the gas-phase reaction Ru(cyclo[CHCHCHCHN])(EtCp) + Si(NH2)4 → Ru(NHSi(NH2)3)(EtCp) + cyclo[CHCHCHCHNH] (second reactant: a molecular model of an amino group; surface modeled: silicon nitride) was studied in transition-state theory with Eckart tunneling on ωB97M-V//ωB97X-D3(BJ) (remark: not checked against measurements; another of the model's groups binds in the highest saddle, which may lie too low), where its log10 of the reaction probability per collision (100 °C, high-pressure limit) equals -19.4, its log10 of the reaction probability per collision (200 °C, high-pressure limit) equals -16.6, its log10 of the reaction probability per collision (300 °C, high-pressure limit) equals -14.8 and its log10 of the reaction probability per collision (400 °C, high-pressure limit) equals -13.5.
Within r2SCAN+rVV10, an O atom (bonded to S, and to Mo of the surface) of intact adsorbed MeSO3H on Mo(110) slab with a p(2×1) array of O adatoms in threefold-coordinated hollows (½ monolayer) (θ = 0.89 nm⁻²) (remark: at best metastable, as a reacted form is lower) is found to have a bond length O-S of 1.48 Å, a bond length O-Mo (to the surface) of 2.23 Å and a height above the adsorbate-free surface's top heavy atom of 1.1 Å.
the gas-phase reaction Al(CH3CH(CH2)CH3)3 → Al(CH3CH(CH2)CH3)2(CH3) + CH3CHCH2 was studied in CCSD(T)//PBE0-D3(BJ) (remark: the same calculation in ωB97M-V missed its lab check on main-group barriers), where its activation enthalpy at 298 K (one step) equals 155.0 kJ/mol.
Within r2SCAN+rVV10, a substrate-free film of 5 cation layers cut parallel to (110) from crystalline SnO2 of the α-PbO2 structure type (Pbcn) (bare slab, Miller indices for a 4.7 × 5.7 × 5.2 Å cell) (remark: not checked against measurements) is found to have an effective coordination number in cation layer 1 (counted from the surface, mean of both faces) of 5.4, an effective coordination number in cation layer 2 (counted from the surface, mean of both faces) of 5.9 and an effective coordination number in cation layer 3 (counted from the surface, mean of both faces) of 6.0.
wurtzite-type AlN with scandium substituted on 33.3% of the cation sites ((0001) thin film under 0% biaxial strain, one quasirandom Al32Sc16N48 supercell) was studied in r2SCAN+rVV10, where its effective coordination number of Al equals 4.0, its mean bond length of Al equals 1.907 Å, its effective coordination number of Sc equals 4.0, its mean bond length of Sc equals 2.074 Å, its effective coordination number of N equals 3.8 and its mean bond length of N equals 1.945 Å.
Within r2SCAN-D4//ωB97X-D3(BJ), gaseous Ir(PF3) (name: (trifluorophosphine)iridium) (remark: not checked against measurements) is found to have a vertical ionization energy of 8.52 eV and an adiabatic ionization energy of 8.31 eV.
Within RPBE//rev-vdW-DF2, CN_ad → Cad + N_ad on the (111) surface of Ir (remark: not checked against measurements) is found to have a reaction energy (each species adsorbed separately) of -0.28 eV.
Within r2SCAN+rVV10, MeCHO adsorbed on Si0.5Ge0.5(100)-(2×1), with one H on each dimer atom (intact molecule, surface coverage 0.82 nm^-2) (remark: not checked against measurements; one random arrangement of the alloy; at best metastable, as a reacted form is lower in r2SCAN+rVV10) is found to have an adsorption energy (negative if bound) of -0.32 eV.
Within DFT (r2SCAN), one hydrogen atom at an oxygen vacancy site in amorphous InGaZnO4 with a low density of 5.53 g/cm³ (site-averaged value) (remark: a learned potential made the glass; not checked against measurements; the RPA puts such levels lower in energy; some of its traps are shallow in r2SCAN, and may ionise in a larger cell) is found to have a transition level below conduction band (+1/-1) of -0.69 eV and a transition level below conduction band (+1/-1, after any downhill hop at each charge) of -0.80 eV.
Within CCSD(T)//ωB97X-D3(BJ), the gas-phase ion-pair formation e⁻ + HfCpBr → HfCp⁺ + Br⁻ + e⁻ (remark: not checked against measurements; a ground state's spin is unsure) is found to have a thermochemical threshold energy at 0 K of 7.55 eV.
Within r2SCAN-D4/SMD//B3LYP-D4, the aqueous cleavage of the Hf-O bond of Hf(OH)3-OSi(OH)3 (a cluster model of a silicate of Hf) by water (hydrolyzed in pure water, 3 more waters included explicitly) (remark: this method missed its lab check; the change with temperature is unreliable; the metal has fewer neighbors than in many solids, so may react far more easily than its film; the metal may hold too few waters; ωB97M-V's barriers on metals are below measured ones; forms with a further bridge, which can be much lower, were left out) is found to have a log10 of the Eyring rate per bond in s⁻¹ (80 °C, in pure water) of 6.1 and a log10 of the Eyring rate per bond in s⁻¹ (160 °C, in pure water) of 7.2.
Substitutional C next to substitutional Zn in diamond cubic Si (spin-polarized, total moment 1 μB at charge state -1 and 0 μB at charge state -2) was studied in DD-r2SCAN + one-dimensional multiphonon theory with HSE06 coupling (remark: the carrier changes its orbital on the way; from an extrapolated curve; other routes probably dominate; such values missed their lab check badly, and real capture can be far faster), where its direct multiphonon capture cross-section at 300 K (hole capture at charge -2) equals 5.3e-19 cm².
Within DFT (r2SCAN), the 12 non-hydroxyl O atoms (those within 4 Å of the defect) at interstitial H (charge -1; as a hydroxyl; nearest metals Ga at 2.3 Å, In at 2.4 Å, Zn at 2.7 Å, In at 2.7 Å and Zn at 2.8 Å) in amorphous indium gallium zinc oxide with an atomic ratio of In:Ga:Zn = 2:1:2 (remark: not checked against measurements; a learned potential made the glass; it may ionize in a larger cell; metals trap two of the electrons, and in HSE06 such forms are almost never as stable as charge +1; without the cell's charged background, about 0.2 eV higher per unit of positive charge) is found to have a mean initial-state O 1s binding-energy shift (relative to the same atoms without the defect) of -0.01 eV.
Within DFT (r2SCAN), a Ga atom (neighbours O at 1.81, 1.81 and 1.89 Å; nearest metal Zn at 2.68 Å; 1.83 Å from the defect) with the most spin in its sphere at an O vacancy (charge +1; the missing O was bonded to 2 Ga and 2 Zn; nearest metals Ga at 1.8 Å, Zn at 2.2 Å, Zn at 2.4 Å, Ga at 3.0 Å and Zn at 3.1 Å) in amorphous In-Ga-Zn oxide (In:Ga:Zn = 1:3:6) (remark: a learned potential made the glass; it may ionize in a larger cell; this form is never the stable one in HSE06) is found to have a net s spin on the atom (in its PAW sphere) of 0.090 electrons, a net p spin on the atom (in its PAW sphere) of 0.099 electrons and a net d spin on the atom (in its PAW sphere) of 0.008 electrons.
Zr2InN MAX phase (r2SCAN-optimized geometry) was studied in LAK + Boltzmann transport with a constant relaxation time (remark: the same calculation in r2SCAN missed its lab check on Hall coefficients for a constant mean free path), where its ordinary weak-field Hall coefficient at 295 K (negative if electron-like) (field along a) equals -5.17 ×10⁻¹⁰ m³/C, its ordinary weak-field Hall coefficient at 295 K (negative if electron-like) (field along c) equals -4.22 ×10⁻¹⁰ m³/C and its ordinary weak-field Hall coefficient at 295 K (negative if electron-like) (averaged over directions) equals -4.85 ×10⁻¹⁰ m³/C.
a neutral Cr atom interacting with a neutral Sb atom in vacuum (lowest electronic state found, relative to the separated-atom limit) was studied in scalar-relativistic ωB97M-V (remark: not checked against measurements), where its interaction energy (0.7 Å apart) equals 620.1 eV, its interaction energy (0.8 Å apart) equals 385.2 eV, its interaction energy (0.9 Å apart) equals 251.5 eV, its interaction energy (1 Å apart) equals 167.0 eV, its interaction energy (1.1 Å apart) equals 110.7 eV and its interaction energy (1.2 Å apart) equals 72.93 eV.